Simulation summary

According to DFT (r2SCAN), a Cd atom occupying an In lattice site (site 4 of 5) in monoclinic In$_{5}$AlAs$_{3}$Sb$_{3}$ (Pm) (1-in-10 replacement) has an a-axis lattice constant of 7.671 Å, a b-axis lattice constant of 4.405 Å, a unit cell dimension c of 10.87 Å, a mean distance between the dopant and its 4 nearest neighbours of 2.706 Å and a volume change per atom of -0.339 %. According to r²SCAN-L, a Ti atom occupying a vanadium lattice site (13-fold site) in tetragonal V$_{3}$Pd$_{2}$ (I4/mmm) (1-in-15 replacement) has an electronic density of states near the Fermi level (within about 0.4 eV) of 0.917 states/eV per atom. According to hybrid DFT (HSE06), the (100) orthorhombic Mg$_{2}$In$_{5}$Bi surface (Pbam) (slab thickness = 16.9 Å) has a calculated E$_{g}$ of 0.00 eV. According to TM, Nb4O5 (P42/nmc) has an electronic density of states near the Fermi level (within about 0.4 eV) of 0.313 states/eV per atom. According to DFT (r2SCAN), neutral interstitial N in tetragonal ordered Hf$_{0.5}$Ti$_{2.5}$NbN$_{4}$ (I4/mmm) (32-atom simulation cell) has an electronic density of states near the Fermi level (within about 0.4 eV) of 0.394 states/eV per atom. At the DFT (r2SCAN) level, the (110) orthorhombic Ca$_{2}$AgIn surface (Pmma) (slab thickness = 9.1 Å) (remark: doubtful: it includes the strain energy of another functional's geometry) shows a surface energy σ of 0.75 J m-2. According to SOGGA, the (110) cubic ScPtNiSn surface (F$\bar{4}$3m) (slab thickness = 4.5 Å) has a WF of 3.85 eV. At the DFT (r2SCAN) level, a N atom occupying an O lattice site (3-fold site) in M'-YTaO$_{4}$ (P2/c) (6.25% N substitution) shows a net spin magnetization integrated over the cell of 1 μ_B and a maximum local spin moment of 0.540 μ_B. At the DFT (PBEsol) level, the (100) surface of Ga2AlP2Sb (Imm2) (8.0 Å film) shows an electron affinity χ of 4.19 eV. According to DFT (PBEsol), ScPdIn5 (P4/mmm) has an electronic density of states near the Fermi level (within about 0.4 eV) of 0.406 states/eV per atom. According to DFT (PBEsol), Co substituting for Ir in TaIrGe (F-43m) (1 in 8) has a ΔE$_{sub}$ of 0.39 eV. According to r²SCAN+SOC, tetragonal LuCuC (P4$_{2}$/mmc) has an average volume per atom of 14.7 Å^3/atom. At the DFT-LDA level, a neutral Se vacancy (next to 1 Pt and 2 Sn) in a sheet of Sn$_{2}$PtS$_{4}$Se$_{2}$ (27-atom simulation cell) (remark: doubtful) shows an electron affinity χ of 5.13 eV. According to DFT-LDA, an In atom occupying a Sb lattice site in famatinite Cu$_{3}$SbS$_{4}$ (I$\bar{4}$2m) (1-in-4 replacement) (remark: doubtful: it includes the strain energy of another functional's geometry) has a ΔE$_{sub}$ of -1.35 eV. According to DFT (r2SCAN), the (010) orthorhombic YSc$_{2}$CuAl$_{3}$Ge$_{2}$ surface (Amm2) (slab thickness = 17.7 Å) has a calculated E$_{g}$ of 0.00 eV. At the hybrid DFT (HSE06) level, HfTi3C2N2 (R3m) shows a calculated E$_{g}$ of 0.00 eV.